Crystal	Space group	Case	Method	Volume per atom [Å^3/atom]
ScLuO3	P3m1	-	DFT (PBE)	12
Zn2SeTe	P3m1	+2% uniaxial strain along [0001]	Stillinger-Weber (force field)	26